Calculated properties

1. FeNi2Pd9 in P4/mmm: DFT (r2SCAN) DOS spin polarization at EF -59 %